monoclinic CuAgGeS<sub>2</sub>Te in Cm, no. 8, +1.5% biaxial strain in the (010) plane; r2SCANh; theoretical band gap: 1.1 eV
BeHg3S4 in I-42m; MS0; volume: 22 Å³/atom
monoclinic Li<sub>2</sub>BaCaSbAs in C2/m, no. 12; HSE; density: 4.179 g/cm³; mean distance to the nearest neighbour: 2.878 Å; lattice constant a: 18.15 Å; lattice constant b: 4.682 Å; lattice constant c: 8.112 Å; β of the conventional cell: 116.5 °
AgCuHfSe3 in Cmcm; r²SCAN; volume: 21 Å³/atom
triclinic ordered HgAs<sub>0.25</sub>P<sub>1.75</sub> in P1, no. 1; GGA-PBEsol; bulk modulus: 63 GPa
cubic ordered VW<sub>0.5</sub>Mo<sub>0.5</sub> in Fm-3m, no. 225, at 6 GPa; r²SCAN; volume: 14 Å³/atom
cubic NiSn<sub>2</sub> in Fm-3m, no. 225; r²SCAN (remark: without LO-TO splitting); top optical phonon: 166 cm-1
trigonal SrZn<sub>2</sub>As<sub>2</sub> in P-3m1, no. 164; SG4; volume: 22 Å³/atom
Mg4ZnS5 in R3m; SevenNet-l3i5 (machine-learned potential); energy of formation: -1.3 eV/atom
tetragonal InGa<sub>6</sub>AlN<sub>8</sub> in P-42m, no. 111; DFT-LDA; theoretical band gap: 1.6 eV
In3AlP2As2 in R3m; r²SCAN; lattice constant a: 4.170 Å; lattice constant c: 40.91 Å; density: 4.717 g/cm³; mean distance to the nearest neighbour: 2.523 Å
rhombohedral CsRbSrSe<sub>2</sub>O<sub>8</sub> in R3m, no. 160; HSE06+BSE; binding energy of the lowest direct exciton: 1.913 eV; refractive index at 589 nm with excitons: 1.738
tetragonal Zr<sub>2</sub>PdAs<sub>3</sub> in P-4m2, no. 115; PET-MAD-S 1.6 (machine-learned potential); elastic constant C44: 15.28 GPa; Poisson's ratio (Hill average): 0.362; longitudinal speed of sound in a polycrystal: 4.593 km/s; transverse speed of sound in a polycrystal: 2.134 km/s; elastic Debye temperature: 267.9 K
tetragonal TiNbMoAl in P4mm, no. 99, +1.8% shear strain between [001] and [110]; GGA-PBEsol (remark: without LO-TO splitting); top optical phonon: 315 cm-1
Sn2GeSiO8 in C2/m; PET-MAD-S 1.6 (machine-learned potential); lowest optical phonon at the zone centre (negative if imaginary): 131.9 cm⁻¹; mean lattice thermal conductivity at 300 K: 24.46 W/(m K); mean lattice thermal conductivity at 300 K with a single isotope of each element: 25.36 W/(m K)
monoclinic CsH<sub>2</sub>P in Cm, no. 8; PET-MAD-S 1.6+D3(BJ) (machine-learned potential) (remark: without LO-TO splitting); top optical phonon: 2273 cm-1